| Formula | Space group | Case | Theory | Remark | Result |
|---|---|---|---|---|---|
| ZnSnAsP | No. 24 | +3.6% uniaxial deformation along [100], cell otherwise fixed | HSE06 | - | ⟨d<sub>NN</sub>⟩ 2.487 Å; minimum first-shell distance around P 2.440 Å; maximum first-shell bond length around phosphorus 2.558 Å |
| Sr<sub>3</sub>Ta<sub>2</sub>O<sub>3</sub>S<sub>4</sub> | No. 173 | lattice parameters set to Ba<sub>3</sub>Ta<sub>2</sub>O<sub>3</sub>S<sub>4</sub> values | r2SCAN | - | ⟨d<sub>NN</sub>⟩ 2.316 Å; mean bond length between the Sr site and its 2 nearest neighbours 2.601 Å |
| hexagonal FeGe | No. 191 | +3% uniaxial deformation along [0001], cell otherwise fixed | r2SCAN | - | ⟨d<sub>NN</sub>⟩ 2.516 Å; minimum first-shell distance around Fe 2.494 Å; maximum first-shell bond length around iron 2.560 Å |
| TaCu<sub>5</sub> | No. 65 | lattice parameters set to TaRh<sub>5</sub> values | r2SCAN | - | ⟨d<sub>NN</sub>⟩ 2.703 Å; mean bond length between the Cu site and its 12 nearest neighbours 2.720 Å |
| InAl<sub>5</sub>P<sub>2</sub>As<sub>4</sub> | No. 8 | lattice parameters set to InAl<sub>5</sub>P<sub>2</sub>Sb<sub>4</sub> values | r2SCAN | - | ⟨d<sub>NN</sub>⟩ 2.563 Å; mean bond length between the As site and its 4 nearest neighbours 2.620 Å |
| Ni<sub>2</sub>PdIn<sub>2</sub> | No. 156 | lattice parameters set to Ni<sub>2</sub>CuIn<sub>2</sub> values | r2SCAN | - | ⟨d<sub>NN</sub>⟩ 2.498 Å; mean bond length between the Pd site and its 11 nearest neighbours 2.749 Å |
| orthorhombic CrB | - | +3% [001]/[010] shear strain | r2SCAN | - | ⟨d<sub>NN</sub>⟩ 1.945 Å; minimum first-shell distance around B 1.754 Å; maximum first-shell bond length around boron 1.787 Å |
| ZrAgZn | No. 189 | +2.4% [0001]/[1-100] shear strain | r2SCAN | - | ⟨d<sub>NN</sub>⟩ 2.690 Å; minimum first-shell distance around Ag 2.611 Å; maximum first-shell bond length around silver 2.950 Å |
| InAuSb | F-43m | on the lattice of InNiSb | r2SCAN | - | ⟨d<sub>NN</sub>⟩ 2.695 Å; mean bond length between the Au site and its 8 nearest neighbours 2.695 Å |
| Ag<sub>5</sub>Te<sub>2</sub>Se | No. 15 | +2.4% biaxial (001) strain at constant perpendicular cell length | r2SCAN | - | ⟨d<sub>NN</sub>⟩ 2.679 Å; minimum first-shell distance around Te 2.766 Å; maximum first-shell bond length around tellurium 3.073 Å |
| Hf4Pd4BiSb3 | Fmm2 | on the lattice of Hf4Ni4BiSb3 | r²SCAN+D3(BJ) | - | ⟨d<sub>NN</sub>⟩ 2.681 Å; mean bond length between the Pd site and its 9 nearest neighbours 2.774 Å |
| MnNi<sub>2</sub> | No. 12 | +2.25% uniaxial deformation along [010], cell otherwise fixed | r2SCAN | - | ⟨d<sub>NN</sub>⟩ 2.508 Å; minimum first-shell distance around Mn 2.541 Å; maximum first-shell bond length around manganese 2.583 Å |
| In<sub>4</sub>Ga<sub>3</sub>AlAs<sub>8</sub> | No. 115 | lattice parameters set to In<sub>4</sub>Ga<sub>3</sub>AlSb<sub>8</sub> values | r2SCAN | - | ⟨d<sub>NN</sub>⟩ 2.720 Å; mean bond length between the As site and its 4 nearest neighbours 2.752 Å |
| Hf4BC3 | Pm-3m | +2.4% uniaxial strain along [111], other dimensions held | r2SCAN | - | ⟨d<sub>NN</sub>⟩ 2.357 Å; minimum first-shell distance around Hf 2.357 Å; maximum first-shell bond length around hafnium 2.357 Å |
| ZrNi<sub>7</sub> | No. 187 | lattice parameters set to TaNi<sub>7</sub> values | r2SCAN | - | ⟨d<sub>NN</sub>⟩ 2.447 Å; mean bond length between the Zr site and its 12 nearest neighbours 2.544 Å |
| Y6CuAuAl4 | I4/mmm | on the lattice of Sc6CuAuAl4 | r2SCAN | - | ⟨d<sub>NN</sub>⟩ 2.896 Å; average distance from the Y site to its first coordination shell 3.057 Å |
| K<sub>2</sub>TcF<sub>6</sub> | No. 164 | lattice parameters set to Ag<sub>2</sub>TcF<sub>6</sub> values | r2SCAN | - | ⟨d<sub>NN</sub>⟩ 2.076 Å; mean bond length between the K site and its 12 nearest neighbours 2.730 Å |
| PdAlSn | R3m | on the lattice of PdInSn | r2SCAN | - | ⟨d<sub>NN</sub>⟩ 2.682 Å; mean bond length between the Al site and its 3 nearest neighbours 2.539 Å |
| Ga<sub>7</sub>As<sub>5</sub>Sb<sub>2</sub> | No. 160 | lattice parameters set to In<sub>7</sub>As<sub>5</sub>Sb<sub>2</sub> values | r2SCAN | - | ⟨d<sub>NN</sub>⟩ 2.653 Å; mean bond length between the Ga site and its 4 nearest neighbours 2.704 Å |
| BaLaS<sub>2</sub>F | No. 129 | lattice parameters set to BaLaSe<sub>2</sub>F values | HSE06 | - | ⟨d<sub>NN</sub>⟩ 2.747 Å; average distance from the S site to its first coordination shell 3.035 Å |
| In2ScB2N5 | R3m | on the lattice of In2GaB2N5 | r2SCAN | - | ⟨d<sub>NN</sub>⟩ 1.776 Å; mean bond length between the Sc site and its 4 nearest neighbours 1.997 Å |
| Mo3RuIrPt | Amm2, no. 38 | uniaxial ε_[001] = +2.4%, ε⊥ = 0 | r2SCAN | - | ⟨d<sub>NN</sub>⟩ 2.743 Å; minimum first-shell distance around Pt 2.760 Å; maximum first-shell bond length around platinum 2.907 Å |
| Mn2CoIn | F-43m | +3.6% biaxial strain in the (001) plane, other dimensions held | PBEsol | doubtful | ⟨d<sub>NN</sub>⟩ 2.644 Å; minimum first-shell distance around Mn 2.644 Å; maximum first-shell bond length around manganese 2.644 Å |
| PbMoO<sub>4</sub> | No. 141 | lattice parameters set to BaMoO<sub>4</sub> values | HSE06 | - | ⟨d<sub>NN</sub>⟩ 1.925 Å; mean bond length between the Pb site and its 8 nearest neighbours 2.776 Å |